DFT results

The (Te_As + As_Ga) complex in GaAs (gallium arsenide) (charge 0, spin 1/2, about C3v symmetry, nucleus: As with 3 As at 2.51 Å, part of the defect and with the most spin) was studied in HSE, where its arsenic-75 quadrupolar coupling constant C_Q equals -225 MHz, its nuclear quadrupole coupling asymmetry η equals 0.00, its spin-up minus spin-down electron count in the atom's Voronoi cell equals 0.334 electrons, its integrated s spin density inside the atomic PAW sphere equals 0.050 electrons, its PAW-sphere p spin population of the atom equals 0.156 electrons and its d contribution to the site's PAW-sphere spin magnetisation equals 0.002 electrons.